Ti7C2N5 (space group R-3m); PBEsol+DMFT; largest paramagnetic-state d-shell local moment at long times: 0.095 Bohr magnetons; instantaneous d-shell moment (maximum over sites): 1.462 Bohr magnetons
Mg2ZnSSe2 (space group Cmc21), (100) surface, 18.5 Å film; rev-vdW-DF2; E_vac − E_CBM: 3.82 eV
(001) Co2Ag2Cu surface (space group C2/m), 11.0 Å thick; PBEsol; mean NN distance: 2.457 Å; z_max − z_min of the slab's atomic positions: 9.853 Å; min. internuclear distance: 2.291 Å
(001) Ru4Ir4Ni surface (space group I4/mmm), 5.6 Å thick; r2SCAN; mean NN distance: 2.569 Å; z_max − z_min of the slab's atomic positions: 3.624 Å; min. internuclear distance: 2.544 Å
Sc4Rh2CoPd (space group R-3m), (10-10) surface, 5.2 Å film; HSE06; theoretical electronic band gap: 0.00 eV
Lu2W3O12 (space group C2/c); r2SCAN; E_onset (α = 10 μm⁻¹): 4.383 eV; reflectance at 589 nm: 14.53 %; 589 nm refractive index: 2.232; extinction coefficient κ (λ = 589 nm): 0.000; 193 nm refractive index: 2.069; extinction coefficient κ (λ = 193 nm): 1.017
MgAu2Bi (space group P4/mmm); LDA; electronic DOS in a window of about ±0.2 eV centered on the Fermi energy: 0.321 states/eV per atom; mean carrier speed at the Fermi energy: 9.053 10⁵ m/s
Y6RuI10 (space group P-1), neutral Ru-on-I antisite (site 2 of 5), 34-atom cell, from the pure elements; PET-OMat-S (machine-learned potential); defect formation energy: 4.19 eV
Zr3PdAu2Zn3 (space group P-62m); r2SCAN; electronic DOS in a window of about ±0.2 eV centered on the Fermi energy: 0.547 states/eV per atom
ordered Zn0.25Cd0.75O2 (space group R-3); HSE06; theoretical electronic band gap: 3.39 eV
(11-20) β-SnTe surface, 8.9 Å thick; LDA; E_vac − E_CBM: 4.26 eV [measured: SnTe (cubic, Fm-3m): electron affinity = 4.5 eV (298 K)]
In3Ga4AsSb6 (space group Cm); HSE06; theoretical electronic gap between occupied and empty levels: 0.016 eV
Zr3SnTe8 (space group P6_3mc), neutral Zr self-interstitial, 24-atom supercell, elemental reference states; PET-OMat-S (machine-learned potential); defect formation energy: -2.88 eV
CsKNiC4N4 (space group C2/c), neutral vacancy on the K sublattice, 44-atom supercell, elemental reference states; SevenNet-l3i5+D3(BJ) (machine-learned potential); defect formation energy: 3.97 eV
InAlS2Se (space group Cmc2_1), two-dimensional structure, 1 layer thick; SCAN+rVV10 (remark: doubtful: it includes the strain energy of another functional's geometry); heat of formation: -0.93 eV/atom
Ti8Ta2C5 (space group P-1); vdW-DF2; electronic DOS in a window of about ±0.4 eV centered on the Fermi energy: 0.696 states/eV per atom